Task: estimate the RPBE//rev-vdW-DF2 result for *Al(C2H5)2Cl → *Al(C2H5)Cl + *C2H5 on the Al-terminated (100) facet of RuAl (remark: the saddle has no imaginary mode on a rigid slab).
Answer: barrier height from the adsorbed reactant to the transition state 0.49 eV and saddle-point energy with respect to the gaseous reactant -0.26 eV

Q: What does r²SCAN+rVV10//rev-vdW-DF2 give for the reaction MoCp(CO)2(NO)* → MoCp(CO)2* + NO* on Mo(110) precovered with 4.6 H per nm² (1.75 nm² cell) (remark: the same calculation in rev-vdW-DF2 missed its lab check on clean surfaces' barriers; only an estimate, as no saddle converged)?
A: The barrier height from the adsorbed reactant to the transition state is 0.64 eV, the saddle-point energy with respect to the gaseous reactant is -6.09 eV and the change in transition-state energy from the clean surface, with both energies relative to the gas is 0.17 eV.

Q: What does optB88-vdW//rev-vdW-DF2 give for RuH(PF2)(PF3)2* → Ru(PF2)(PF3)2* + H* on Ru(0001) (remark: the same calculation in rev-vdW-DF2 missed its lab check)?
A: The barrier height from the adsorbed reactant to the transition state is 0.26 eV.

Q: What does RPBE//rev-vdW-DF2 give for the surface dissociation step N2H4(ad) → 2 NH2(ad) on HfN(100), Hf/N termination (remark: the program warned about an electronic state)?
A: The barrier height from the adsorbed reactant to the transition state is 0.22 eV and the saddle-point energy with respect to the gaseous reactant is -0.40 eV.

Q: What does rev-vdW-DF2 give for *CH2CHCHCH2 → *CH2CHCHCH + *H on t-MoSi2(112) (tetragonal phase, Si-terminated) (remark: this method missed its lab check)?
A: The barrier height from the adsorbed reactant to the transition state is 1.57 eV and the saddle-point energy with respect to the gaseous reactant is -0.69 eV.

Q: What does RPBE//rev-vdW-DF2 give for the reaction Ti(N(CH3)2)(Cp)* → Ti(N(CH3)2)* + (Cp)* on Si/Ti-terminated C54-TiSi2(131) (axes a < b < c) (remark: a much lower path may exist; the saddle is mainly another motion than the bond's breaking)?
A: The barrier height from the adsorbed reactant to the transition state is 1.97 eV.

Task: estimate the r²SCAN+rVV10//rev-vdW-DF2 result for the reaction Al(CH3CH(CH3)O)(C2H5)* → Al(C2H5)* + CH3CH(CH3)O* on Al-terminated γ-TiAl(110) (remark: the same calculation in rev-vdW-DF2 missed its lab check; the slab's lower magnetic state isn't used).
Answer: barrier height from the adsorbed reactant to the transition state 0.64 eV

Q: What does r²SCAN+rVV10//rev-vdW-DF2 give for the reaction AlH(Me-amd)* → Al(Me-amd)* + H* on Ir(111) (Me-amd: N,N'-dimethylacetamidinate) (remark: the same calculation in rev-vdW-DF2 missed its lab check; a bond is so stretched that an adsorbate may be little more than its pieces)?
A: The barrier height from the adsorbed reactant to the transition state is 0.22 eV.

Task: estimate the RPBE//rev-vdW-DF2 result for *SiH3OCH3 → *CH3O + *SiH3 on the Si-terminated (10-12) facet of TaSi2.
Answer: barrier height from the adsorbed reactant to the transition state 0.18 eV and saddle-point energy with respect to the gaseous reactant -0.05 eV

Q: What does RPBE//rev-vdW-DF2 give for WHBr* → WBr* + H* on W(110)?
A: The barrier height from the adsorbed reactant to the transition state is 0.38 eV.

Task: estimate the RPBE//rev-vdW-DF2 result for the dissociation of adsorbed RhCl(PF3) to adsorbed RhCl and PF3 on the Rh(111) surface with CN preadsorbed at a coverage of 2.0 nm⁻² (1.01 nm² surface supercell) (remark: the barrier may be too high, as the path starts above the reactants' lowest state).
Answer: barrier height from the adsorbed reactant to the transition state 1.26 eV, transition-state energy relative to the separately adsorbed products 1.72 eV and change in transition-state energy from the clean surface, with both energies relative to the gas 0.25 eV

Q: What does optB88-vdW//rev-vdW-DF2 give for the elementary step CH3CHCH* → CH3CCH* + H* on the N-terminated (10-11) surface of ε-phase TaN (remark: the same calculation in rev-vdW-DF2 missed its lab check)?
A: The barrier height from the adsorbed reactant to the transition state is 0.38 eV.

Q: What does r²SCAN+rVV10//rev-vdW-DF2 give for the decomposition of adsorbed CCHCHCHCC to adsorbed CHCHCHCC and adsorbed atomic carbon over the Mo/N-terminated (001) surface of β-Mo2N (remark: the same calculation in rev-vdW-DF2 missed its lab check)?
A: The barrier height from the adsorbed reactant to the transition state is 0.82 eV.

Q: What does RPBE//rev-vdW-DF2 give for CH3NH* → CH2NH* + H* on the Sc/Si-terminated ScSi(010) surface (lattice constants c < a < b)?
A: The barrier height from the adsorbed reactant to the transition state is 1.42 eV.

Q: What does RPBE//rev-vdW-DF2 give for the fragmentation of surface-bound SiH2N(C(CH3)(NCH(CH3)2))(CH(CH3)2) into surface-bound SiHN(C(CH3)(NCH(CH3)2))(CH(CH3)2) and one H adatom on silicon-terminated NiSi2(111)?
A: The barrier height from the adsorbed reactant to the transition state is 0.57 eV.

Task: estimate the optB88-vdW//rev-vdW-DF2 result for the elementary step CH3CCHCCH2* → CH2CCHCCH2* + H* at the Al/Rh-terminated (110) surface of RhAl (remark: the same calculation in rev-vdW-DF2 missed its lab check).
Answer: barrier height from the adsorbed reactant to the transition state 0.47 eV